formula, symmetry, case, theory, result
Al₂In₅N₇, "C2, No. 5", -, GFN1-xTB (tight binding), volume 15.8 Å3/atom
Nb₃TaC₂N₂, "Cm, No. 8", +1% [010] uniaxial strain, DFT-LDA, volume 12.4 Å3/atom
Ti₂WHfO₈, "C222, No. 21", (001) in-plane biaxial strain of +2%, DFT (PBEsol), magnetization M 0.13 μB/atom
In₂ZnSiO₆, "R3̄, No. 148", (0001) in-plane biaxial strain of +1%, PET-MAD-S 1.6 (machine-learned potential), energy difference ΔE with respect to the unstrained lattice 2.898 meV/atom; mean biaxial stress (tension positive) 4.402 GPa
Ga₃InSe₃S, "P3m1, No. 156", under 2 GPa pressure, PET-OMat-S+D3(BJ) (machine-learned potential), softest optical mode frequency at q = 0 (negative if unstable) 28.48 cm-1
ordered PdSi₀.₂₅Ge₀.₇₅, "Pm, No. 6", in the Ni₄SiGe₃ lattice, DFT (PBE), DOS near E_F (about ±0.2 eV) 0.220 states/eV per atom
Ni₃RuGe₂Si₂, "Pm, No. 6", -, DFT (PBEsol), ⟨d⟩ from the Ru site to its 10 NNs 2.594 Å
ZnCdGeO3, P4mm, -, r2SCAN+rVV10, mass density 5.867 g cm⁻³; mean NN distance 2.092 Å; lattice constant a 3.939 Å; c-axis length 10.89 Å; ⟨d⟩ from the Ge site to its 4 NNs 2.169 Å